DFT results

Compound; Space group; Method; Formation enthalpy [eV atom⁻¹]
triclinic V2CuO6; P-1, no. 2; DFT-r2SCAN; -2.10
La12BiMg3Al5Se27; P1; DFT-r2SCAN; -1.87
orthorhombic K4O5S; Cmc21, no. 36; r2SCAN+rVV10; -1.79
orthorhombic Cu4La4Sr2O13; Cmmm, no. 65; DFT-r2SCAN; -2.46
Rb3BiO3; P213; DFT-HSE06; -1.29
trigonal Nb10Ta6Ti2LiC15S6; P31m, no. 157; DFT-r2SCAN; -0.89
hexagonal OsRe4C2; P63/mmc, no. 194; DFT-r2SCAN; -0.07
TcCd7As16; I222; r2SCAN+rVV10; -0.03
rhombohedral NiW4Si8P16; R3m, no. 160; r2SCAN+rVV10; -0.27
tetragonal BiLaOS2; P4/nmm, no. 129; r2SCAN+rVV10; -1.99
monoclinic MnLiS2; C2/m, no. 12; DFT-r2SCAN; -1.15
tetragonal BiPt5Y10; I422, no. 97; DFT-r2SCAN; -1.05